Calculated properties

r2SCAN gives Al$_{4}$CuCo$_{3}$ [P2/m] a minimum interatomic distance of 2.396 Å.
HSE06 gives SnSr$_{2}$S$_{3}$ [C2/c] a minimum interatomic distance of 2.589 Å.
HSE06 predicts that NbBa$_{2}$N$_{3}$ [C2/c] has a minimum interatomic distance of 1.888 Å.
r2SCAN predicts that Ag$_{8}$Pd$_{3}$ [C2/m] has a minimum interatomic distance of 2.832 Å.
PBEsol predicts that Ga$_{5}$Mg [C2/m] has a minimum interatomic distance of 2.823 Å.
r2SCAN predicts that Mo$_{3}$WNbTa [P2$_{1}$/m] has a minimum interatomic distance of 2.699 Å.
HSE06 predicts that BaScCuSe3 [P21/m] has a minimum interatomic distance of 2.465 Å.
r2SCAN predicts that MoW$_{4}$Si$_{10}$ [C2/m] has a minimum interatomic distance of 2.575 Å.